Formula	Space group	Case	measured	Functional	Remark	Result
cubic NbNi5	F-43m, cubic	vanadium atom occupying a niobium lattice site, site fraction 1/4	-	DFT-PBEsol	-	density of states within about 0.4 eV of the Fermi level 1.008 states/eV per atom
UOs2Si2	C2/m	-	-	DFT-r2SCAN	-	density of states within about 0.4 eV of the Fermi level 0.592 states/eV per atom; largest spin moment on one atom 2.111 μB
trigonal NbWS3Se	P3m1, trigonal	-	-	r2SCAN+rVV10	-	density of states within about 0.4 eV of the Fermi level 0.371 states/eV per atom
orthorhombic Ag5In2Sn	Pmmm, orthorhombic	neutral missing silver atom (V_{Ag}) (site 2 of 4), supercell of 32 atoms	-	r2SCAN+SOC	doubtful: the k-mesh, or the interpolation on it, may be too coarse	density of states within about 0.4 eV of the Fermi level 0.321 states/eV per atom
trigonal Sr6ZnBi2	P31m, trigonal	-	-	optB88-vdW	-	density of states within about 0.4 eV of the Fermi level 0.758 states/eV per atom
TaWS2Se2	-	bromine atom occupying a selenium lattice site (Br_{Se}) (next to 1 Ta and 2 W) in a sheet, site fraction 1/12	-	r2SCAN+SOC	-	density of states within about 0.4 eV of the Fermi level 0.347 states/eV per atom
2H-NbSe2	P63/mmc	Al substituting for Nb, 1 in 8	-	HSE06+D3(BJ)	doubtful: the cells may differ in a second way, such as a distortion that only some of them made, so their differences needn't come from the stated change	density of states within about 0.4 eV of the Fermi level 0.359 states/eV per atom
hexagonal ZrRu17	P-6m2, hexagonal	dopants far apart	-	DFT-PBEsol	-	density of states within about 0.4 eV of the Fermi level 0.883 states/eV per atom
B2 RhAl	Pm-3m, cubic	-	-	WC	-	density of states within about 0.4 eV of the Fermi level 0.341 states/eV per atom
L12 Fe3Ga	-	-	Fe3Ga (Fm-3m): ordered moment 1.5 μB (for Fe, 298 K, site A)	DFT-HSE06	-	density of states within about 0.4 eV of the Fermi level 0.515 states/eV per atom; spin polarisation near the Fermi level -46.97 %; largest spin moment on one atom 2.929 μB
monoclinic Cu2HgSnS3Te	Cm, monoclinic	-	-	DFT-HSE06	-	density of states within about 0.4 eV of the Fermi level 0.016 states/eV per atom
rhombohedral Ti3Ta2Al2C3	R-3m, rhombohedral	neutral missing titanium atom (V_{Ti}) (3-fold site), supercell of 40 atoms	-	r2SCAN+SOC	-	density of states within about 0.4 eV of the Fermi level 0.385 states/eV per atom
W3Mo	P4/mmm	neutral O interstitial, 32-atom cell	-	DFT-HSE06	-	density of states within about 0.4 eV of the Fermi level 0.362 states/eV per atom
MgRhNiIn	F-43m	-	-	DFT-PBEsol	-	density of states within about 0.4 eV of the Fermi level 0.442 states/eV per atom
tetragonal Hf2Pd2Cu2InGa	P-4m2, tetragonal	neutral antisite hafnium on the copper sublattice (Hf_{Cu}), supercell of 32 atoms	-	DFT-HSE06	-	density of states within about 0.4 eV of the Fermi level 0.293 states/eV per atom
orthorhombic IrWO5	Amm2, orthorhombic	-	-	HSE03	-	density of states within about 0.4 eV of the Fermi level 0.215 states/eV per atom
orthorhombic W3ReS4Se4	Pmm2, orthorhombic	-	-	DFT (LDA)	-	density of states within about 0.4 eV of the Fermi level 0.236 states/eV per atom; largest spin moment on one atom 0.001 μB
orthorhombic MnZn4Ga8	Immm, orthorhombic	-	-	DFT-PBEsol	-	density of states within about 0.4 eV of the Fermi level 0.445 states/eV per atom; spin polarisation near the Fermi level -24.16 %; largest spin moment on one atom 1.910 μB
hexagonal ordered ScSe0.5S0.5	P63/mmc, hexagonal	neutral missing sulfur atom (V_{S}), supercell of 32 atoms	-	SOGGA	doubtful: the average over energy may be far from the value at the Fermi level itself, and can even change the other way	density of states within about 0.4 eV of the Fermi level 0.493 states/eV per atom
Co21B6Sn2	Fm-3m	Pt substituting for Co (12-fold site), 1 in 21	-	DFT (LDA)	-	density of states within about 0.4 eV of the Fermi level 1.256 states/eV per atom; spin polarisation near the Fermi level -18.93 %; net spin moment of the cell 10.4 μB; largest spin moment on one atom 0.863 μB
orthorhombic Zr5Ga2Sb	Fmmm, orthorhombic	neutral antisite gallium on the antimony sublattice (Ga_{Sb}), supercell of 32 atoms	-	DFT-PBEsol	-	density of states within about 0.4 eV of the Fermi level 1.143 states/eV per atom
orthorhombic CaVO3	Pnma, orthorhombic	sodium atom occupying a vanadium lattice site (Na_{V}), site fraction 1/8	-	vdW-DF-cx	-	density of states within about 0.4 eV of the Fermi level 0.292 states/eV per atom
rhombohedral Ag3Cu4	R-3m, rhombohedral	magnesium atom occupying a silver lattice site (Mg_{Ag}) (next to 12 Ag), doped with 16.7% magnesium	-	optB88-vdW	-	density of states within about 0.4 eV of the Fermi level 0.287 states/eV per atom
orthorhombic Hf3InN	Cmcm, orthorhombic	-	-	optB88-vdW	-	density of states within about 0.4 eV of the Fermi level 0.496 states/eV per atom